DFT results

1. atomic O adsorbed on Co/Si-terminated CoSi(100) precovered with 3.4 CO per nm², lateral cell area: 1.17 nm²: rev-vdW-DF2 (remark: this method missed its lab check on clean surfaces) ΔE_form (ref. H2O(g) and H2(g)) -0.46 eV, adsorption energy difference from the bare surface (positive if weaker) -0.02 eV
2. NH2NH adsorbed on Ru(0001) precovered with 11.8 F per nm², 1.02 nm² cell: rev-vdW-DF2 (remark: this method missed its lab check on clean surfaces) ΔE_form (ref. NH3(g) and H2(g)) -0.08 eV, adsorption energy difference from the bare surface (positive if weaker) -0.12 eV
3. Al(N(CH3)2)(acac) adsorbed on Al/Ru-terminated RuAl(110), acac: acetylacetonate: r2SCAN+rVV10//rev-vdW-DF2 (remark: the same calculation in rev-vdW-DF2 missed its lab check; the slab's lower magnetic state isn't used) formation energy (reference states: Al(s), CH4(g), H2O(g), NH3(g), H2(g)) 3.34 eV
4. CHNH adsorbed on Al/Ni-terminated NiAl(110) precovered with 5.3 Al(CH3) per nm², 0.94 nm² cell: RPBE//rev-vdW-DF2 (remark: the same calculation in rev-vdW-DF2 missed its lab check on clean surfaces) ΔEf (vs. CH4(g), NH3(g), H2(g)) 2.49 eV, adsorption energy difference from the bare surface (positive if weaker) 0.18 eV
5. adsorbed atomic H on Si-terminated, (112)-oriented tetragonal WSi2 predosed with W to a coverage of 18.5 × 10¹⁴ atoms/cm², lateral cell area: 1.24 nm²: r2SCAN+rVV10//rev-vdW-DF2 (remark: the same calculation in rev-vdW-DF2 missed its lab check on clean surfaces; the layer is metastable) E_form (ref. H2(g)) -1.12 eV, adsorption energy difference from the bare surface (positive if weaker) -0.44 eV
6. interstitial H near the interface of ZrO2/SiO2 on Si(001), 1.4 Å into the amorphous ZrO2 from interface 3, the second interface of SiO2 with ZrO2, bonded to 1 O at charge +1, bonded to 2 Zr at charge -1, Fermi level at the VBM of Si, against H2 molecules: hybrid DFT (HSE06) (remark: one site in one model; not converged with the cell's size; not checked against measurements) ΔEf, charge state -1 0.62 eV
7. Al(MeCp)I adsorbed on Al-terminated D023-ZrAl3(110): rev-vdW-DF2 (remark: this method missed its lab check; some starts fell apart, so it may be short-lived) energy of formation from Al(s), CH4(g), HI(g) and H2(g) 3.49 eV
8. SiH2I adsorbed on the Si-terminated NbSi2(10-12) surface pre-covered by 16.9 Nb nm⁻², lateral cell area: 1.53 nm²: RPBE//rev-vdW-DF2 (remark: the same calculation in rev-vdW-DF2 missed its lab check on clean surfaces; an adsorbed state may be short-lived; the layer has a lower arrangement that the search missed; the layer is metastable) ΔEf (vs. SiH4(g), HI(g), H2(g)) -2.51 eV
9. AlH(CH3) on η2-CuAl(001), Al/Cu termination, axes chosen so that b < c < a: rev-vdW-DF2 (remark: this method missed its lab check) E_form (ref. Al(s), CH4(g)) -0.26 eV
10. SiH3 adsorbed on Si-terminated CoSi2(111) precovered with 2.7 Me-amd per nm², 1.49 nm² cell, Me-amd: N,N'-dimethylacetamidinate: r2SCAN+rVV10//rev-vdW-DF2 (remark: the same calculation in rev-vdW-DF2 missed its lab check on clean surfaces; the layer has a lower arrangement that the search missed) ΔE_form (ref. SiH4(g) and H2(g)) -1.09 eV
11. CH3CHC* on Al-terminated Ni2Al3(10-11): RPBE//rev-vdW-DF2 (remark: the same calculation in rev-vdW-DF2 missed its lab check) ΔE_form (ref. CH4(g) and H2(g)) 3.03 eV
12. CCCHCHCHCO/Ir(100): rev-vdW-DF2 (remark: this method missed its lab check) ΔEf (vs. CH4(g), H2O(g), H2(g)) 5.50 eV
13. an O vacancy near the interface of SiO2 on the polar faces of 4H-SiC (model 3), 5.3 Å into the amorphous SiO2 from interface 1, the Si face, (0001), of 4H-SiC against SiO2, at a site bonded to 2 Si, Fermi level at the VBM of 4H-SiC, against O2 molecules: HISS (remark: one site in one model; not checked against measurements) ΔEf, charge state +1 6.06 eV, ΔEf, charge state 0 6.42 eV
14. near-interface Zn_Hf in an a-HfO2/a-In3GaZn2O8 stack, 1.7 Å into amorphous HfO2 from interface 2, site bonded to 6 O, EF at the VBM of amorphous In3GaZn2O8, vs hcp Zn and hcp Hf: hybrid DFT (HSE06) (remark: one site in one model; a hybrid's energy for a metal is a doubtful reference; not checked against measurements) ΔEf, charge state +1 8.09 eV, ΔEf, charge state 0 8.95 eV, ΔEf, charge state -1 10.95 eV
15. interstitial H near the Si2N2O/Si(001) interface, 4.5 Å into the amorphous Si2N2O from interface 2, bonded to 1 N at charge +1, bonded to 1 N at charge -1, Fermi level at the VBM of Si, against H2 molecules: HISS (remark: one site in one model; its rebonding leaves an atom further out short of a bond; the H stays a proton, with its electrons on the stack's own atoms; its depth differs with its charge; not checked against measurements) ΔEf, charge state -1 2.26 eV
16. interstitial H near the SiO2/GaN(1-100) interface, 5.3 Å into the GaN from interface 1, bonded to 1 N at charge +1, bonded to 3 Ga at charge -1, Fermi level at the VBM of GaN, against H2 molecules: DFT (r2SCAN) (remark: one site in one model; its depth differs with its charge; not checked against measurements) ΔEf, charge state +1 -0.06 eV